1. CoNi (10-10) surface (space group R-3m), 5.6 Å film: EAM (force field) surface energy 2.13 J/m2
2. As2Ga2In3P3 (010) surface (space group Imm2), 4.0 Å film: LDA surface energy 0.65 J/m2
3. Ni2GaAs (space group Pmn21), (100) surface, 3.4 Å film: MACE-MPA-0 (machine-learned potential) surface energy 0.90 J/m2
4. Ga2Al2SiO8 (space group C2/m), (001) surface, 22.3 Å film: MACE-MPA-0 (machine-learned potential) surface energy 1.38 J/m2
5. PbSiC2 (space group P3m1), (11-20) surface, 8.5 Å film: PBE surface energy 0.93 J/m2
6. alpha-cristobalite SiO2 (space group P41212), (001) surface, 10.3 Å film: SevenNet-l3i5 (machine-learned potential) surface energy 1.90 J/m2; vs measured: SiO2 (amorphous): mean surface energy 0.259 J/m² (296 K, surface in air, HF solution calorimetry)
7. tetragonal GeO2 (100) surface, 9.0 Å film: LDA surface energy 1.37 J/m2
8. MoSi2Ti (100) surface (space group Pmn21), 7.9 Å film: SevenNet-l3i5 (machine-learned potential) surface energy 1.58 J/m2
9. CK4SeZn (11-20) surface (space group R3m), 11.1 Å film: PBEsol (remark: doubtful: it includes the strain energy of another functional's geometry) surface energy 0.35 J/m2
10. WC-type NW (11-20) surface, 4.3 Å film: PBEsol surface energy 2.26 J/m2
11. CsRbPtCl6 (space group F-43m), (110) surface, 14.7 Å film: PBEsol (remark: doubtful: it includes the strain energy of another functional's geometry) surface energy 0.16 J/m2
12. Sb2SiZn (11-20) surface (space group R3m), 8.5 Å film: PBEsol surface energy 0.51 J/m2
13. HfN2Zr (110) surface (space group P4/mmm), 11.4 Å film: WC (remark: doubtful: it includes the strain energy of another functional's geometry) surface energy 1.68 J/m2
14. InLiTe2 (11-20) surface (space group P3m1), 6.9 Å film: PBE surface energy 0.21 J/m2
15. Al2InSb3 (100) surface (space group Imm2), 8.9 Å film: r²SCAN surface energy 0.56 J/m2
16. AlTa (10-10) surface (space group R-3m), 6.7 Å film: PBE surface energy 1.87 J/m2